Simulation summary

2H-WSe2 in P63/mmc, Cl on Se's site next to Mo on W's site, 2H polytype, at the measured lattice, charge +1, Cs symmetry, local vibrational mode: the only one by r²SCAN => harmonic wavenumber 333 cm-1, harmonic wavenumber (³⁷Cl in place of ³⁵Cl at the defect's Cl) 332 cm-1
beta-silicon carbide, Au substitutional on C (AuC), charge +3 by PBEsol (partly with r2SCAN force constants) + T-matrix (remark: not checked against measurements; the defect's scattering is probably a little low; a charged defect's resonance can depend on the cell's size; from a small supercell, whose images affect the defect strongly) => lowest resonant phonon-scattering frequency (sharp or broad, from the scattering phase shifts) 2.3 THz
F interstitial in amorphous Ga-Zn-O (Ga:Zn = 2:1), at a site where it rests at charge -1 as a fluoride ion, with F bonded to Zn at 2.01 Å, Ga at 2.07 Å, Zn at 2.20 Å, Fermi level at the conduction band minimum, against ½F2 by DD-PBE0 (remark: a learned potential made the glass; not checked against measurements; one site in one model; includes a lasting rearrangement of the glass) => formation energy (charge -1) -4.14 eV
monoclinic HfO2 in P21/c, Be on Hf's site, charge -1, spin 1/2, about C1 symmetry, nucleus: O with 3 Hf at 2.11 to 2.24 Å and 1 O at 2.19 Å, with the most spin by HSE06 (remark: this charge is never the stable one) => net p spin on the atom (in its PAW sphere) 0.553 electrons
reaction Al(CH3CH(CH2)CH3)(hfac)* → Al(hfac)* + CH3CH(CH2)CH3* on Al/Cu-terminated θ-CuAl2(101), hfac: hexafluoroacetylacetonate by harmonic transition-state theory on optB88-vdW//rev-vdW-DF2 (remark: the same calculation in rev-vdW-DF2 missed its lab check on barriers) => log10 of the forward rate constant in s⁻¹ (200 °C) 3.1, log10 of the forward rate constant in s⁻¹ (300 °C) 4.8, log10 of the forward rate constant in s⁻¹ (400 °C) 6.0, log10 of the backward rate constant in s⁻¹ (300 °C, per site at unit coverages) 9.8
β-Si3N4(0001) with 6.0 NH2 and 6.0 NH per nm², band of the antisymmetric N-H stretch of NH2 bonded to Mo (mixed with the antisymmetric N-H stretch of weakly hydrogen-bonded NH2 bonded to Si; one mode per cell) at the reacting site after the step N-MoF5* + NH3 → N-MoF4(NH2)* + HF (earlier: MoF6 binds at N-H and loses F as HF; one surface proton had also moved), 1.5 nm² cell by r2SCAN+rVV10 (remark: such values missed their lab check in r2SCAN+rVV10; the product may have lower forms) => harmonic wavenumber 3615 cm-1, harmonic wavenumber with D in place of H 2669 cm-1
gas-phase reaction IrCl3 → IrCl2 + Cl by r2SCAN-D4//PBE0-D3(BJ) (remark: not checked against measurements; spin-orbit coupling is treated only roughly) => reaction enthalpy at 298 K 264.8 kJ/mol
aluminum antimonide, Nb substitutional on Al (NbAl) by r2SCAN+rVV10 => Bader charge of the Nb atom (defect charge +1) 1.08 e, Bader charge of the Nb atom (defect charge 0) 0.99 e, Bader charge of the Nb atom (defect charge -1) 0.77 e, Bader charge of the Nb atom (defect charge -2) 0.46 e